DFT results

r²SCAN predicts that Ag2S2O7 (space group P-1) has a nearest neighbours (S–O) of 1.45 Å and a nearest neighbours (Ag–O) of 2.42 Å. r2SCAN+rVV10 gives RbAgPb2Br6 (space group R3) a formation energy of -1.07 eV/atom.